Within r2SCAN+rVV10, orthorhombic Tl2BeCl4 [Pnma] is found to have a formation energy of -1.48 eV atom⁻¹. Within vdW-DF-cx, MoGe2 [Pnma] is found to have a formation energy of -0.23 eV atom⁻¹. Within DFT (r2SCAN), orthorhombic HfSe5 [Cmcm] is found to have a formation energy of -0.75 eV atom⁻¹. RhPd2Be3 [P4/mmm] was studied in DFT (r2SCAN), where its formation energy equals -0.66 eV atom⁻¹.